La2InSb4 in P-4m2 by r2SCAN+rVV10 -> ratio of the second-greatest to the greatest of the three principal plasma energies 1, share of sunlight that a flat surface absorbs 51 %, transmittance of daylight through a film 200 nm thick 0.00 %, plasmonic quality −ε1/ε2 at 555 nm 0.00, reflectance at 555 nm 45 %, contrast of the reflectance between polarisations at 555 nm 2 points
Sb in Im-3m by r2SCAN+rVV10 -> ratio of the second-greatest to the greatest of the three principal plasma energies 1, share of sunlight that a flat surface absorbs 13 %, transmittance of daylight through a film 200 nm thick 0.00 %, plasmonic quality −ε1/ε2 at 555 nm 1.56, reflectance at 555 nm 84 %, contrast of the reflectance between polarisations at 555 nm 0 points
Ti2Zn3Al3 in Pmmm by r2SCAN+rVV10 -> ratio of the second-greatest to the greatest of the three principal plasma energies 0.95, share of sunlight that a flat surface absorbs 48 %, transmittance of daylight through a film 10 nm thick 23 %, plasmonic quality −ε1/ε2 at 1550 nm 0.61, reflectance at 1550 nm 66 %, contrast of the reflectance between polarisations at 1550 nm 8 points
HoNi2Ge2 in I4/mmm by r2SCAN+rVV10 -> ratio of the second-greatest to the greatest of the three principal plasma energies 0.76, share of sunlight that a flat surface absorbs 44 %, transmittance of daylight through a film 10 nm thick 41 %, plasmonic quality −ε1/ε2 at 633 nm 0.07, reflectance at 633 nm 43 %, contrast of the reflectance between polarisations at 633 nm 8 points
HfSiS in P4/nmm by DFT-r2SCAN -> ratio of the second-greatest to the greatest of the three principal plasma energies 1, share of sunlight that a flat surface absorbs 54 %, transmittance of daylight through a film 10 nm thick 33 %, plasmonic quality −ε1/ε2 at 633 nm 0.00, reflectance at 633 nm 44 %, contrast of the reflectance between polarisations at 633 nm 5 points
Mg2Pd2Ga in Immm by DFT-r2SCAN -> ratio of the second-greatest to the greatest of the three principal plasma energies 0.72, share of sunlight that a flat surface absorbs 32 %, transmittance of daylight through a film 10 nm thick 51 %, plasmonic quality −ε1/ε2 at 633 nm 1.16, reflectance at 633 nm 60 %, contrast of the reflectance between polarisations at 633 nm 58 points
La3In7 in Cmmm by DFT-r2SCAN -> ratio of the second-greatest to the greatest of the three principal plasma energies 0.74, share of sunlight that a flat surface absorbs 31 %, transmittance of daylight through a film 10 nm thick 21 %, plasmonic quality −ε1/ε2 at 633 nm 0.62, reflectance at 633 nm 70 %, contrast of the reflectance between polarisations at 633 nm 2 points
Pt2SnBi3 in R-3 by r2SCAN+rVV10 -> ratio of the second-greatest to the greatest of the three principal plasma energies 0.87, share of sunlight that a flat surface absorbs 34 %, transmittance of daylight through a film 200 nm thick 0.00 %, plasmonic quality −ε1/ε2 at 555 nm 0.30, reflectance at 555 nm 64 %, contrast of the reflectance between polarisations at 555 nm 1 points
Cu5Sn2Te7 in C2 by r2SCAN+rVV10 -> ratio of the second-greatest to the greatest of the three principal plasma energies 1, share of sunlight that a flat surface absorbs 66 %, transmittance of daylight through a film 200 nm thick 0.00 %, plasmonic quality −ε1/ε2 at 555 nm 0.00, reflectance at 555 nm 29 %, contrast of the reflectance between polarisations at 555 nm 0 points
Ti3AsN2 in P63/mmc by DFT-r2SCAN -> ratio of the second-greatest to the greatest of the three principal plasma energies 0.85, share of sunlight that a flat surface absorbs 33 %, transmittance of daylight through a film 10 nm thick 26 %, plasmonic quality −ε1/ε2 at 633 nm 0.68, reflectance at 633 nm 68 %, contrast of the reflectance between polarisations at 633 nm 0 points
VGe2 in P6222 by DFT-r2SCAN -> ratio of the second-greatest to the greatest of the three principal plasma energies 0.88, share of sunlight that a flat surface absorbs 46 %, transmittance of daylight through a film 10 nm thick 19 %, plasmonic quality −ε1/ε2 at 250 nm 0.133, reflectance at 250 nm 60 %, contrast of the reflectance between polarisations at 250 nm 7 points
Mn5B3 in I4/mcm by DFT-r2SCAN -> ratio of the second-greatest to the greatest of the three principal plasma energies 0.77, share of sunlight that a flat surface absorbs 41 %, transmittance of daylight through a film 200 nm thick 0.00 %, plasmonic quality −ε1/ε2 at 555 nm 0.09, reflectance at 555 nm 58 %, contrast of the reflectance between polarisations at 555 nm 2 points
CaMgCu10 in Pmmm by DFT-r2SCAN -> ratio of the second-greatest to the greatest of the three principal plasma energies 0.76, share of sunlight that a flat surface absorbs 25 %, transmittance of daylight through a film 200 nm thick 0.00 %, plasmonic quality −ε1/ε2 at 555 nm 1.03, reflectance at 555 nm 67 %, contrast of the reflectance between polarisations at 555 nm 5 points
InTaSe2 in P-6m2 by r2SCAN+rVV10 -> ratio of the second-greatest to the greatest of the three principal plasma energies 1, share of sunlight that a flat surface absorbs 53 %, transmittance of daylight through a film 10 nm thick 49 %, plasmonic quality −ε1/ε2 at 633 nm 0.00, reflectance at 633 nm 45 %, contrast of the reflectance between polarisations at 633 nm 15 points
δ′-NbN by DFT-r2SCAN -> ratio of the second-greatest to the greatest of the three principal plasma energies 0.84, share of sunlight that a flat surface absorbs 56 %, transmittance of daylight through a film 10 nm thick 24 %, plasmonic quality −ε1/ε2 at 633 nm 0.00, reflectance at 633 nm 45 %, contrast of the reflectance between polarisations at 633 nm 17 points
Mg2Pd3Sb in P-3m1 by DFT-r2SCAN -> ratio of the second-greatest to the greatest of the three principal plasma energies 0.99, share of sunlight that a flat surface absorbs 39 %, transmittance of daylight through a film 200 nm thick 0.00 %, plasmonic quality −ε1/ε2 at 555 nm 0.16, reflectance at 555 nm 50 %, contrast of the reflectance between polarisations at 555 nm 6 points